Computed values

Task: estimate the scalar-relativistic CCSD(T) result for a free pair of neutral rubidium and barium atoms (unrestricted formalism, lowest electronic state obtained) (remark: unlike r2SCAN's).
Answer: twice the total spin projection (2S_z) at 1.5 Å 1

Task: estimate the DD-r²SCAN result for W on Zr's site in monoclinic ZrO2 (P21/c) (net spin 2 μB at charge 0 and 3 μB at charge -1) (remark: the host also self-traps holes; such values missed their lab check).
Answer: luminescence band width at 0 K for capture of a hole by the defect with charge -1 0.49 eV

Task: estimate the PBEsol ΔSCF on r²SCAN+rVV10 geometries result for a Si atom (bonded to 2 H and 2 Cl) of intact adsorbed SiH2Cl2 on a-Al2O3 (7.2 F/nm²) (adsorbed at a surface density of 0.90 × 10¹⁴ per cm²) (remark: not checked against measurements; one small patch, and a learned potential made the glass; the surface is metastable, as it has a lower form).
Answer: Si 2p3/2 core-electron binding energy shift (ΔCEBE) from Si attached to 2 H and 2 Cl in an isolated SiH2Cl2 molecule 0.01 eV

Task: estimate the transition-state theory on r²SCAN+rVV10 result for the reaction O-H* + Hf(NMe2)4 → O-Hf(NMe2)3* + HNMe2 (Hf(NMe2)4 = tetrakis(dimethylamido)hafnium) at a full inhibitor layer of tris(dimethylamino)(methyl)silane (bound by SiMe(NMe2)3 + H* → SiC5H15N2* + C2H7N; 1.4 per nm²), less one molecule per cell, on a-SiO2 with a surface OH coverage of 4.1 per nm² (lateral cell area 1.45 nm², under 10 Pa of gas) (remark: not checked against measurements; an upper limit; one patch of a glass that a learned potential made; the slab has a lower form; with estimated vibrations).
Answer: log10 of the reactive sticking coefficient at 250 °C 0.0

Task: estimate the LAK on r²SCAN geometries result for a Ga atom (bonded to 4 O and 1 H; to 4 O without the defect; 1.91 Å from the defect) at interstitial H (charge -1; as H on metal; nearest metals In at 1.8 Å, Ga at 1.9 Å, Zn at 3.3 Å, In at 3.4 Å and In at 3.4 Å) in amorphous In-Ga-Zn oxide (In:Ga:Zn = 2:2:1) (remark: such values missed their lab check; a learned potential made the glass; usually not the lowest form at this charge; includes a lasting rearrangement of the glass).
Answer: ⁷¹Ga quadrupolar coupling constant C_Q 20.0 MHz

Task: estimate the RPBE + Boltzmann transport result for orthorhombic Ti3B4 (Immm, orthorhombic) (remark: the same calculation in r2SCAN missed its lab check).
Answer: ρa(295 K), phonon-limited 8.84 μΩ-cm, phonon-limited electrical resistivity along b at 295 K 17.8 μΩ-cm, ρc(295 K), phonon-limited 19.9 μΩ-cm and average electrical resistivity over crystal directions at 295 K, phonon scattering only 13.7 μΩ-cm

Task: estimate the ωB97M-V/SMD//B3LYP-D4 result for the second transition state in the aqueous cleavage of the Si-O bond of Si(CH3)2(OSi(CH3)3)-OSi(CH3)3 by OH⁻ (3 further explicit waters, etchant at 1 mol/L, associative path; at this point: Si-O breaks).
Answer: bond order (Wiberg) of the Si–O linkage to the departing fragment 0.24, IAO partial charge of the central Si 1.65 e and IAO charge on the leaving O -1.03 e

Q: What does LAK on r²SCAN geometries give for an O atom (neighbours Ga at 1.82 Å (which has 4 O), Zn at 1.91 Å (4 O), Ga at 1.92 Å (4 O); 2.49 Å from the defect) at interstitial H (charge -1; as H on metal; nearest metals Zn at 1.7 Å, Ga at 1.8 Å, Ga at 3.0 Å, Zn at 3.3 Å and Ga at 3.3 Å) in non-crystalline InGaZnO4 formed by cooling at 3 kelvin per picosecond (remark: such values missed their lab check; a learned potential made the glass; usually not the lowest form at this charge; includes a lasting rearrangement of the glass)?
A: The ¹⁷O quadrupolar coupling constant C_Q is 5.42 MHz and the electric field gradient asymmetry parameter is 0.60.

Q: What does r²SCAN ΔSCF on r²SCAN+rVV10 geometries give for a C atom (bonded to 3 H and C) of intact adsorbed acetic acid on bare Ir(111) (coverage 0.98 per nm²) (remark: not checked against measurements)?
A: The initial-state component of the C 1s binding-energy shift with respect to C bonded to 3 H and another C in the free AcOH molecule (vacuum-referenced by adding the adsorbate-free surface's work function) is 1.38 eV.

Task: estimate the ωB97X-D3(BJ) result for the ligand-exchange pathway from NbBr5 + AlCl3 to NbBr4Cl + AlBrCl2 in the gas phase.
Answer: ΔSr(T = 298 K, P = 1 bar) 16.1 J/(mol K) and ZPE correction to ΔH_rxn 0.2 kJ/mol

Task: estimate the HISS result for the N dopant at the O site of amorphous In-Ga-O with cation ratio In:Ga = 1:2 (at the oxygen position bound to gallium at 1.93, 1.95 and 1.97 Å and to indium at 2.15 Å before defect formation) (remark: a learned potential made the glass; not checked against measurements, and a related check on crystals missed; a single hole may be bound too weakly; one site in one model; may include the glass's own relaxation; includes a lasting rearrangement of the glass).
Answer: transition level ε(+/0) measured down from the CBM 1.37 eV, transition level ε(0/−) measured down from the CBM 0.94 eV, transition level ε(+/0) measured from the VBM 2.58 eV and transition level ε(0/−) measured from the VBM 3.01 eV

Task: estimate the r²SCAN+rVV10 result for RuO4 adsorbed on fluorinated monoclinic HfO2(-111), with 18.3 F per nm² (coverage 0.76 per nm², intact) (remark: the surface is metastable, as it has a lower form; a bond of the surface opens).
Answer: d_min(O_ads-Hf_surf) 2.33 angstrom and largest Ru-O bond length change, adsorbed minus free molecule 0.036 angstrom